We ran scalar-relativistic r2SCAN on a pair of neutral B atoms in vacuum (minimum-energy electronic state among those found) and found that its highest occupied molecular orbital (HOMO) energy at r = 0.6 Å is -10.13 eV, its highest occupied molecular orbital (HOMO) energy at r = 0.7 Å is -9.00 eV, its highest occupied molecular orbital (HOMO) energy at r = 0.8 Å is -7.71 eV, its highest occupied molecular orbital (HOMO) energy at r = 0.9 Å is -6.72 eV, its highest occupied molecular orbital (HOMO) energy at r = 1 Å is -6.22 eV and its highest occupied molecular orbital (HOMO) energy at r = 1.1 Å is -6.28 eV. When an isolated N⁰–Ti⁰ atom pair (minimum-energy electronic state among those found) is calculated with scalar-relativistic r2SCAN, the highest occupied molecular orbital (HOMO) energy at r = 1.4 Å is -4.19 eV. When an isolated pair of neutral P and Os atoms (lowest electronic state found) is calculated with scalar-relativistic r2SCAN, the highest occupied molecular orbital (HOMO) energy at r = 0.25 Å is -3.65 eV, the highest occupied molecular orbital (HOMO) energy at r = 0.3 Å is -4.37 eV, the highest occupied molecular orbital (HOMO) energy at r = 0.35 Å is -4.53 eV, the highest occupied molecular orbital (HOMO) energy at r = 0.4 Å is -4.07 eV, the highest occupied molecular orbital (HOMO) energy at r = 0.45 Å is -4.12 eV and the highest occupied molecular orbital (HOMO) energy at r = 0.5 Å is -4.41 eV. When an isolated Mg⁰–Te⁰ atom pair (minimum-energy electronic state among those found) is calculated with scalar-relativistic r2SCAN, the highest occupied molecular orbital (HOMO) energy at r = 2 Å is -5.34 eV, the highest occupied molecular orbital (HOMO) energy at r = 2.2 Å is -5.06 eV and the highest occupied molecular orbital (HOMO) energy at r = 2.4 Å is -4.87 eV. We ran scalar-relativistic r2SCAN on an isolated Sn⁰–Bi⁰ atom pair (minimum-energy electronic state among those found) and found that its highest occupied molecular orbital (HOMO) energy at r = 1.5 Å is -4.28 eV, its highest occupied molecular orbital (HOMO) energy at r = 1.6 Å is -4.62 eV, its highest occupied molecular orbital (HOMO) energy at r = 1.8 Å is -5.19 eV, its highest occupied molecular orbital (HOMO) energy at r = 2 Å is -5.65 eV, its highest occupied molecular orbital (HOMO) energy at r = 2.2 Å is -5.65 eV and its highest occupied molecular orbital (HOMO) energy at r = 2.4 Å is -5.36 eV. We ran scalar-relativistic r2SCAN on an isolated pair of neutral Ca and Se atoms (lowest electronic state found) and found that its highest occupied molecular orbital (HOMO) energy at r = 0.25 Å is -5.88 eV, its highest occupied molecular orbital (HOMO) energy at r = 0.3 Å is -5.22 eV, its highest occupied molecular orbital (HOMO) energy at r = 0.35 Å is -5.14 eV, its highest occupied molecular orbital (HOMO) energy at r = 0.4 Å is -5.29 eV, its highest occupied molecular orbital (HOMO) energy at r = 0.45 Å is -4.52 eV and its highest occupied molecular orbital (HOMO) energy at r = 0.5 Å is -3.95 eV. When an isolated Kr⁰–Pd⁰ atom pair (minimum-energy electronic state among those found) is calculated with scalar-relativistic r2SCAN, the highest occupied molecular orbital (HOMO) energy at r = 0.7 Å is -3.06 eV, the highest occupied molecular orbital (HOMO) energy at r = 0.8 Å is -3.79 eV, the highest occupied molecular orbital (HOMO) energy at r = 0.9 Å is -5.26 eV, the highest occupied molecular orbital (HOMO) energy at r = 1 Å is -5.97 eV, the highest occupied molecular orbital (HOMO) energy at r = 1.1 Å is -6.39 eV and the highest occupied molecular orbital (HOMO) energy at r = 1.2 Å is -6.50 eV. We ran scalar-relativistic r2SCAN on an isolated pair of neutral Mg and Se atoms (lowest electronic state found) and found that its highest occupied molecular orbital (HOMO) energy at r = 1.8 Å is -5.57 eV, its highest occupied molecular orbital (HOMO) energy at r = 2 Å is -5.22 eV and its highest occupied molecular orbital (HOMO) energy at r = 2.2 Å is -4.98 eV. When an isolated Ar⁰–I⁰ atom pair (minimum-energy electronic state among those found) is calculated with scalar-relativistic r2SCAN, the highest occupied molecular orbital (HOMO) energy at r = 3.25 Å is -6.88 eV and the highest occupied molecular orbital (HOMO) energy at r = 3.5 Å is -6.93 eV. When an isolated O⁰–P⁰ atom pair (minimum-energy electronic state among those found) is calculated with scalar-relativistic r2SCAN, the highest occupied molecular orbital (HOMO) energy at r = 0.1 Å is -2.64 eV, the highest occupied molecular orbital (HOMO) energy at r = 0.125 Å is -2.70 eV, the highest occupied molecular orbital (HOMO) energy at r = 0.15 Å is -1.12 eV, the highest occupied molecular orbital (HOMO) energy at r = 0.2 Å is -3.41 eV, the highest occupied molecular orbital (HOMO) energy at r = 0.25 Å is -4.81 eV and the highest occupied molecular orbital (HOMO) energy at r = 0.3 Å is -4.94 eV. We ran scalar-relativistic r2SCAN on an isolated Mg⁰–Ba⁰ atom pair (minimum-energy electronic state among those found) and found that its highest occupied molecular orbital (HOMO) energy at r = 0.2 Å is -2.38 eV, its highest occupied molecular orbital (HOMO) energy at r = 0.25 Å is -2.70 eV, its highest occupied molecular orbital (HOMO) energy at r = 0.3 Å is -2.31 eV, its highest occupied molecular orbital (HOMO) energy at r = 0.35 Å is -2.50 eV, its highest occupied molecular orbital (HOMO) energy at r = 0.4 Å is -2.72 eV and its highest occupied molecular orbital (HOMO) energy at r = 0.45 Å is -2.52 eV. We ran scalar-relativistic r2SCAN on an isolated Mg⁰–Hf⁰ atom pair (minimum-energy electronic state among those found) and found that its highest occupied molecular orbital (HOMO) energy at r = 0.25 Å is -4.65 eV, its highest occupied molecular orbital (HOMO) energy at r = 0.3 Å is -3.47 eV, its highest occupied molecular orbital (HOMO) energy at r = 0.35 Å is -3.54 eV, its highest occupied molecular orbital (HOMO) energy at r = 0.4 Å is -3.70 eV, its highest occupied molecular orbital (HOMO) energy at r = 0.45 Å is -3.84 eV and its highest occupied molecular orbital (HOMO) energy at r = 0.5 Å is -3.73 eV. We ran scalar-relativistic r2SCAN on an isolated pair of neutral O and Ar atoms (lowest electronic state found) and found that its highest occupied molecular orbital (HOMO) energy at r = 0.35 Å is -2.34 eV, its highest occupied molecular orbital (HOMO) energy at r = 0.4 Å is -3.89 eV, its highest occupied molecular orbital (HOMO) energy at r = 0.45 Å is -4.06 eV, its highest occupied molecular orbital (HOMO) energy at r = 0.5 Å is -4.83 eV, its highest occupied molecular orbital (HOMO) energy at r = 0.6 Å is -5.31 eV and its highest occupied molecular orbital (HOMO) energy at r = 0.7 Å is -4.67 eV. We ran scalar-relativistic r2SCAN on an isolated pair of neutral Ne and K atoms (lowest electronic state found) and found that its highest occupied molecular orbital (HOMO) energy at r = 1.5 Å is -2.42 eV, its highest occupied molecular orbital (HOMO) energy at r = 1.6 Å is -2.42 eV, its highest occupied molecular orbital (HOMO) energy at r = 1.8 Å is -2.42 eV, its highest occupied molecular orbital (HOMO) energy at r = 2 Å is -2.43 eV, its highest occupied molecular orbital (HOMO) energy at r = 2.2 Å is -2.44 eV and its highest occupied molecular orbital (HOMO) energy at r = 2.4 Å is -2.45 eV. When an isolated pair of neutral Si and I atoms (lowest electronic state found) is calculated with scalar-relativistic r2SCAN, the highest occupied molecular orbital (HOMO) energy at r = 0.6 Å is -1.86 eV, the highest occupied molecular orbital (HOMO) energy at r = 0.7 Å is -2.95 eV, the highest occupied molecular orbital (HOMO) energy at r = 0.8 Å is -2.97 eV, the highest occupied molecular orbital (HOMO) energy at r = 0.9 Å is -2.87 eV, the highest occupied molecular orbital (HOMO) energy at r = 1 Å is -2.77 eV and the highest occupied molecular orbital (HOMO) energy at r = 1.1 Å is -2.74 eV. When an isolated H⁰–W⁰ atom pair (minimum-energy electronic state among those found) is calculated with scalar-relativistic r2SCAN, the highest occupied molecular orbital (HOMO) energy at r = 0.3 Å is -4.71 eV, the highest occupied molecular orbital (HOMO) energy at r = 0.35 Å is -4.67 eV, the highest occupied molecular orbital (HOMO) energy at r = 0.4 Å is -4.57 eV, the highest occupied molecular orbital (HOMO) energy at r = 0.45 Å is -4.30 eV, the highest occupied molecular orbital (HOMO) energy at r = 0.5 Å is -4.24 eV and the highest occupied molecular orbital (HOMO) energy at r = 0.6 Å is -4.12 eV. We ran scalar-relativistic r2SCAN on an isolated Fe⁰–Sr⁰ atom pair (minimum-energy electronic state among those found) and found that its highest occupied molecular orbital (HOMO) energy at r = 1.2 Å is -3.67 eV, its highest occupied molecular orbital (HOMO) energy at r = 1.3 Å is -2.92 eV, its highest occupied molecular orbital (HOMO) energy at r = 1.4 Å is -2.38 eV, its highest occupied molecular orbital (HOMO) energy at r = 1.5 Å is -2.87 eV, its highest occupied molecular orbital (HOMO) energy at r = 1.6 Å is -3.00 eV and its highest occupied molecular orbital (HOMO) energy at r = 1.8 Å is -3.04 eV. We ran scalar-relativistic r2SCAN on an isolated F⁰–Hg⁰ atom pair (minimum-energy electronic state among those found) and found that its highest occupied molecular orbital (HOMO) energy at r = 0.25 Å is -1.96 eV, its highest occupied molecular orbital (HOMO) energy at r = 0.3 Å is -1.58 eV, its highest occupied molecular orbital (HOMO) energy at r = 0.35 Å is -1.82 eV, its highest occupied molecular orbital (HOMO) energy at r = 0.4 Å is -2.87 eV, its highest occupied molecular orbital (HOMO) energy at r = 0.45 Å is -3.76 eV and its highest occupied molecular orbital (HOMO) energy at r = 0.5 Å is -4.13 eV. When an isolated Ga⁰–Zr⁰ atom pair (minimum-energy electronic state among those found) is calculated with scalar-relativistic r2SCAN, the highest occupied molecular orbital (HOMO) energy at r = 2.2 Å is -3.84 eV and the highest occupied molecular orbital (HOMO) energy at r = 2.4 Å is -3.81 eV. When an isolated C⁰–Cs⁰ atom pair (minimum-energy electronic state among those found) is calculated with scalar-relativistic r2SCAN, the highest occupied molecular orbital (HOMO) energy at r = 0.45 Å is -2.74 eV, the highest occupied molecular orbital (HOMO) energy at r = 0.5 Å is -2.83 eV, the highest occupied molecular orbital (HOMO) energy at r = 0.6 Å is -2.43 eV, the highest occupied molecular orbital (HOMO) energy at r = 0.7 Å is -2.65 eV, the highest occupied molecular orbital (HOMO) energy at r = 0.8 Å is -3.97 eV and the highest occupied molecular orbital (HOMO) energy at r = 0.9 Å is -4.38 eV. When an isolated pair of neutral Fe and Hf atoms (lowest electronic state found) is calculated with scalar-relativistic r2SCAN, the highest occupied molecular orbital (HOMO) energy at r = 0.7 Å is -2.79 eV, the highest occupied molecular orbital (HOMO) energy at r = 0.8 Å is -3.41 eV, the highest occupied molecular orbital (HOMO) energy at r = 0.9 Å is -3.54 eV, the highest occupied molecular orbital (HOMO) energy at r = 1 Å is -3.61 eV, the highest occupied molecular orbital (HOMO) energy at r = 1.1 Å is -3.65 eV and the highest occupied molecular orbital (HOMO) energy at r = 1.2 Å is -3.73 eV. We ran scalar-relativistic r2SCAN on an isolated pair of neutral Cl and Se atoms (lowest electronic state found) and found that its highest occupied molecular orbital (HOMO) energy at r = 1.8 Å is -5.11 eV and its highest occupied molecular orbital (HOMO) energy at r = 2 Å is -5.60 eV. When an isolated pair of neutral Mg and Sr atoms (lowest electronic state found) is calculated with scalar-relativistic r2SCAN, the highest occupied molecular orbital (HOMO) energy at r = 1.8 Å is -3.07 eV, the highest occupied molecular orbital (HOMO) energy at r = 2 Å is -2.91 eV, the highest occupied molecular orbital (HOMO) energy at r = 2.2 Å is -2.69 eV, the highest occupied molecular orbital (HOMO) energy at r = 2.4 Å is -3.19 eV, the highest occupied molecular orbital (HOMO) energy at r = 2.6 Å is -2.94 eV and the highest occupied molecular orbital (HOMO) energy at r = 2.8 Å is -2.75 eV. We ran scalar-relativistic r2SCAN on an isolated K⁰–Pt⁰ atom pair (minimum-energy electronic state among those found) and found that its highest occupied molecular orbital (HOMO) energy at r = 0.3 Å is -4.41 eV, its highest occupied molecular orbital (HOMO) energy at r = 0.35 Å is -4.19 eV, its highest occupied molecular orbital (HOMO) energy at r = 0.4 Å is -3.87 eV, its highest occupied molecular orbital (HOMO) energy at r = 0.45 Å is -2.69 eV, its highest occupied molecular orbital (HOMO) energy at r = 0.5 Å is -2.08 eV and its highest occupied molecular orbital (HOMO) energy at r = 0.6 Å is -1.92 eV.